Simulation summary

Calculations on an O atom (bonded to 1 Ga and 2 Zn; to 1 Ga and 3 Zn without the defect; 3.79 Å from the defect) at interstitial H (charge -1; as a hydroxyl; nearest metals Ga at 2.5 Å, Zn at 2.6 Å, Zn at 2.6 Å, Zn at 2.9 Å and Ga at 2.9 Å) in amorphous In-Ga-Zn oxide (In:Ga:Zn = 1:1:4) with HSE06 on r2SCAN geometries (remark: such values missed their lab check; a learned potential made the glass; it may ionize in a larger cell; metals trap two of the electrons, and in HSE06 such forms are almost never as stable as charge +1) yield a ¹⁷O C_Q of -3.72 MHz.
With harmonic transition-state theory on RPBE//rev-vdW-DF2, we obtain for the surface step Si₃H₈* + Br* → SiH₃SiH₂SiH₂* + HBr* on Si-terminated tetragonal WSi₂(112) with 6.4 Br per nm² already adsorbed (slab area 1.24 × 10⁻¹⁴ cm² per cell) (remark: the surface itself rearranges; the layer rearranges into a lower form than its reference; the layer has a lower arrangement that the search missed; the barrier may be too high, as the path starts above the reactants' lowest state; the layer rearranges into a higher form than its reference, and a lower one may exist) a common logarithm of the rate constant of the back reaction in s⁻¹ per site, at 300 °C and unit coverages of 0.1.
Calculations on V_O near the a-Y₂O₃/a-SiO₂ interface (1.3 Å deep in the a-SiO₂ layer measured from interface 1, bonded to 2 Si and 1 Y) with TASK (remark: one site in one model; shallow levels aren't counted; includes a wider rearrangement of the stack) yield a lowest-formation-energy charge state with the Fermi level at the valence band edge of amorphous Y₂O₃ of 2 e and a q at EF = E_CBM of amorphous Y₂O₃ of 0.00 e.
With r2SCAN, we obtain for polar orthorhombic (Pca21) Hf0.75Zr0.25O2 with Sc on 6.25% of the cation sites and compensating vacancies on 1.56% of the O sites (stress-free, one quasi-random Hf23Zr7Sc2O63 cell, uniform polarization reversal with the polar and spacer layers swapping roles) (remark: not checked against measurements; another path to the same state is lower) a barrier height for polarization switching of 76.6 meV per formula unit.
With RPBE on r2SCAN geometries, we obtain for Ir solute in zirconium (Zr) in P6₃/mmc (remark: the same calculation in r2SCAN missed its lab check on differences between solutes) an equilibrium activation energy for diffusion by the vacancy mechanism, relative to its most stable site of 2.72 eV.
With rev-vdW-DF2//r2SCAN+rVV10, we obtain for the reaction SiH2Cl2(g) → SiHCl2* + H* (dissociative adsorption) at the two atoms of one dimer (bare Si and bare Si) on clean Si(001)-2×1, strained by +1.5% in its plane (2.44 nm² cell) (remark: r2SCAN+rVV10 missed its lab check on barriers) an activation barrier relative to the adsorbed state of 0.31 eV and an energetic span of the reaction path (largest rise from any state to a later one) of 0.31 eV.
With rev-vdW-DF2//r2SCAN+rVV10, we obtain for a neutral Te atom on Si's site in H-covered Si(001)-2×1, strained by +1.5% in its plane (slab model with a 2.44 nm² lateral cell) (remark: r2SCAN+rVV10 missed its lab check) a ΔE(9→top), negative when favorable of -0.70 eV, a segregation energy to the 2nd atomic layer from the 9th (negative = energetically favored) of -0.39 eV, an E(layer 3, between dimer rows) − E(layer 9) of -0.09 eV, a ΔE_seg (L9 → L4, trough site between dimer rows), <0 favourable of -0.09 eV, a ΔE(9→4) under a dimer row, negative when favorable of 0.23 eV and a segregation energy from layer 9 to layer 6, negative if favorable of 0.00 eV.
Calculations on the addition reaction VOCl₃ + SiH₂Cl₂ → V(SiH₂ClO)Cl₄ in the gas phase with CCSD(T)//ωB97X-D3(BJ) (remark: not checked against measurements; its basis overbinds saddles with such heavy atoms, so the barrier is probably too low) yield a singlet TS enthalpy relative to isolated reactants (T = 298 K) of 127.7 kJ mol⁻¹.
Calculations on Sn on Mo's site in amorphous Mo2C (mean over sites) with PBEsol on r2SCAN geometries (remark: not checked against measurements; a learned potential made the glass; some hops differ from the host atom's; only 2 sites gave a value; sites were chosen for an easy hop of the host's atom) yield an activation energy of the vacancy hop relative to that of Mo itself (difference in barriers minus vacancy binding) of -1.09 eV.
With r2SCAN, we obtain for a Ca–F defect pair (Ca_Al–F_O) in sapphire (aluminum oxide) (minimum-energy configuration at every charge state) (remark: not checked against measurements) a transition level ε(0/−2) measured from the VBM of 6.88 eV, a pressure derivative of the (0/-2) level position above the valence-band maximum of 17 meV/GPa and a pressure coefficient of the (0/-2) transition level relative to the conduction band, as depth below the CBM of 33 meV/GPa.
Calculations on a F–Y defect pair (F_O–Y_Hf) in monoclinic hafnia (minimum-energy configuration at every charge state) with DD-r2SCAN (remark: not checked against measurements) yield a relaxation volume ΔV_rel of the -1 charge state, Fermi energy at the valence band edge of 10.5 Å3 and a defect relaxation volume in charge state -1 at EF = E_CBM of 9.2 Å3.
Calculations on an O atom (bonded to 3 Hf at 2.04 to 2.36 Å; 4.7 Å from the defect's centre; 3.3 Å into the amorphous HfO2 from the other interface) at an O vacancy (charge 0; 4.1 Å into the amorphous HfO2 from the interface) in a stack of amorphous Al₂O₃ with an amorphous HfO₂ overlayer with PBEsol ΔSCF on HSE06 geometries (remark: atoms' shifts narrowly missed their lab check; one small model of the interface) yield an O 1s core-level shift (CLS) referenced to the same atom in the defect-free cell of -0.06 eV, a ΔEB^initial(O 1s) vs. the same atom without the defect of -0.01 eV and a screening part of the defect-induced O 1s core-level shift (same atom, with vs. without the defect) of -0.05 eV.
Calculations on a single Bi adatom at an A step (with a square microfacet) of Hf(0001) with r2SCAN+rVV10 (remark: the program warned about an electronic state; the slab's magnetism may be an artefact) yield a step attachment energy at the ascending step edge, relative to the terrace (negative if bound to the step) of -0.633 eV.
With PBEsol, we obtain for the (375) face of titanium mononitride (TiN) in Fm3̄m (unreconstructed, vicinal to Ti-terminated (111), lowest-energy step-edge termination (PBEsol, midway chemical potentials), least-coordinated atom Ti with 3 neighbours, 1 excess N atom per period relative to bulk and terraces) (remark: not checked against measurements) a specific surface energy (chemical potentials midway between the pure elements' limits) of 3.33 J/m^2.
Calculations on O_i defect in amorphous In-Ga oxide, cation ratio In:Ga = 1:1 (site whose q = 0 optimized structure is a peroxide, cation distances 1.94 Å (Ga) and 2.27 Å (In) for one O, 1.89 and 2.07 Å (both Ga) for the other) with r2SCAN (remark: a learned potential made the glass; not checked against measurements, and a related check on crystals missed; the RPA puts such levels lower in energy; one site in one model) yield a transition level ε(0/−2) measured down from the CBM of 0.49 eV.
With CCSD(T)//ωB97X-D3(BJ), we obtain for the gas-phase dissociative electron attachment e⁻ + AcOtBu → (CH3)3COC(O)CH2 + H⁻ (parent molecule: tert-butyl acetate) (remark: not checked against measurements) a thermochemical threshold Eth(0 K) of 3.48 eV.
Calculations on the gas-phase ligand exchange Rh(Me-amd)(CO)2 + Al(CH3)3 → Rh(CH3)(CO)2 + Al(Me-amd)(CH3)2 (Me-amd: N,N'-dimethylacetamidinate) with ωB97M-V on a saddle from the learned potential OrbMol-v2 (remark: not checked against measurements; DFT didn't confirm this saddle) yield a relative electronic energy of the singlet TS for step 2 of 2 (separated reactants taken as zero) of -151.1 kJ mol⁻¹.
With transition-state theory with Eckart tunneling on ωB97M-V//ωB97X-D3(BJ), we obtain for GeH₄ + (CH₃)₃CNH₂ → GeH₃NHC(CH₃)₃ + H₂ (gas-phase protonolysis) (remark: this method missed its lab check on rates) a log10(k∞/cm³ molecule⁻¹ s⁻¹) at 100 °C of -40.6, a log10(k∞/cm³ molecule⁻¹ s⁻¹) at 200 °C of -34.9, a log10(k∞/cm³ molecule⁻¹ s⁻¹) at 300 °C of -31.2 and a log10(k∞/cm³ molecule⁻¹ s⁻¹) at 400 °C of -28.5.
Calculations on the band of the Si-O stretch of OH bonded to Si (mixed with the motion of the slab's own bonds; the lower in wavenumber of 2 such; one mode per cell) at the reacting site before the step O-H* + O-HfI3* → (O)2HfI2* + HI (earlier: HfI4 binds at O-H and loses I as HI) on OH-terminated amorphous SiO₂ (4.1 OH nm⁻²) (computational cell 1.5 nm² in area) with r2SCAN+rVV10 (remark: such values missed their lab check in r2SCAN+rVV10; one small patch, and a learned potential made the glass) yield an ω_harm of 980 cm^-1 and a harmonic wavenumber after deuteration (H → D) of 957 cm^-1.
Calculations on a C atom (bonded to 3 H and N; one of 8 alike) of intact adsorbed Zr(NMe2)4 on bare Al(111) surface (adsorption density 0.91 nm⁻²) with PBEsol ΔSCF on r2SCAN+rVV10 geometries (remark: not checked against measurements) yield a core-level C 1s binding-energy shift (relative to C bonded to 3 H and N in gaseous Zr(NMe2)4, a mean over 8 such atoms, after adding the adsorbate-free surface's work function) of -1.02 eV.
Calculations on the ligand transfer F* + Hacac → acac* + HF, which hands acac to a top Al atom (originally bonded to 5 F) on α-AlF₃(112̄0) (periodic surface cell, 1.39 nm² in area) with r2SCAN+rVV10 (remark: the saddle may be that of another motion) yield a ZPE correction to the activation energy from the adsorbed state of -0.01 eV and a change in zero-point energy from the separated reactants to the transition state of 0.01 eV.
With r2SCAN+rVV10, we obtain for the band of the skeletal bend at Ru bonded to C and 9 Ru (mixed with the skeletal bend at CH2 bonded to C and three Ru; antisymmetric Ru-C stretch of CH2 bonded to C and three Ru; one mode per cell) at the reacting site before the step ZnEt* → Zn* + Et* (earlier: ZnEt2 dissociates at its bond to Et) on pristine Ru(0001) (computational cell 1.0 nm² in area) (remark: not checked against measurements) an infrared intensity I⊥ (per cell, field perpendicular to the surface plane) of 0.0 km/mol.
With HSE06, we obtain for near-interfacial V_O defect containing 2 added F atoms, a-HfO₂ on a-SiO₂ (at a depth of 2.7 Å in amorphous HfO₂ from interface 1) (remark: one site in one model) a net spin moment, q = 0 of 0.00 μB.
With HSE06 on r2SCAN+rVV10 geometries, we obtain for ZrO₂:La (Pca2₁, 6.25% cation-site substitution, 1.56% of O sites vacant for charge balance) (-2% biaxial strain relative to the polar phase's (111) plane, lowest-energy orientation for this phase, one Zr₃₀La₂O₆₃ SQS cell) (remark: not checked against measurements) a highest occupied electronic level measured from that of the polar Pca2_1 film, with energies lined up at the anions of 0.00 eV and a conduction band minimum relative to that of the polar Pca21 film (aligned at the anions) of 0.01 eV.